Computed values

With r2SCAN+rVV10 with HSE06 band edges, we obtain for Mo0.75W0.25S2 on WS2 (remark: this method failed a lab check: barrier for holes) an E_v(WS2) - E_v(Mo0.75W0.25S2) of 0.290 eV.

Calculations on HfSeS/MoSi2N4 bilayer with r2SCAN+rVV10 with HSE06 band edges (remark: this method failed a lab check: barrier for holes) yield an E_v(MoSi2N4) - E_v(HfSeS) of 0.191 eV.